DFT-r2SCAN gives tetragonal Cu$_2$BaS$_2$ (I4/mmm, No. 139) (element: Ba) a lowest frequency by r2SCAN among the optical phonons at the zone's centre and the waves that double the cell of 50 cm⁻¹.